r²SCAN run on TaBiPb2O6 [Amm2], under +2.25% shear between [001] and [100] finished: effective mass of electrons = 0.57 m₀
r2SCAN+rVV10 run on SnAsBr [P3m1] finished: effective mass of electrons = 0.38 m₀
GGA-PBEsol run on Cu4ICl3 [P-43m], -3% biaxial strain in the (111) plane, other dimensions held finished: effective mass of electrons = 0.24 m₀
GGA-PBE run on InGa3Al2P6 [Cm], +0.8% biaxial strain in the (100) plane finished: effective mass of electrons = 0.13 m₀